Formula	System	Functional	Remark	Result
a-MoO3 surface (4.1 OH nm⁻²) representing the native oxide of molybdenum	reaction O-H* + Ru(cymene)(chd) → O-Ru(cymene)(chd·H)* (Ru(cymene)(chd) = (1,3-cyclohexadiene)(p-cymene)ruthenium), 1.46 nm² cell	r²SCAN+rVV10	this method missed its lab check on barriers; a lower path may exist; from a constrained structure, not a true saddle; one patch of a glass that a learned potential made	activation energy Ea referenced to the adsorbed state 1.39 eV; apparent barrier (transition state vs. separated reactants) -0.58 eV
methylated amorphous SiO2 (a model of SiOCH), with 2.8 Si-CH3 and 1.4 OH per nm², carrying the product of O-H* + Mo(MeCp)(CO)2(NO) → O-Mo(CO)2(NO)* + MeCpH	reaction Mo(CO)2(NO)* + H2 → MoH(CO)2(NO)* + H* (with that H on an atom that held the fragment), 1.45 nm² cell	r²SCAN+rVV10	not checked against measurements; one patch of a glass that a learned potential made; the slab may have a lower form	activation energy Ea referenced to the adsorbed state 0.89 eV; apparent barrier (transition state vs. separated reactants) 0.84 eV; reaction energy from the separated reactants to the adsorbed products 0.67 eV